Q: What does DFT (r2SCAN) give for ZrGeSi (C2/c)?
A: The room-temperature resistivity is 15.4 uOhm cm.

Task: estimate the DFT-PBEsol result for Zr4CuGe (I422).
Answer: room-temperature resistivity 78.0 uOhm cm

Q: What does DFT-PBEsol give for Sc3CO2 (Immm)?
A: The room-temperature resistivity is 12.3 uOhm cm.

Task: estimate the DFT-PBEsol result for Pd5Cd2In (I4/mmm).
Answer: room-temperature resistivity 6.5 uOhm cm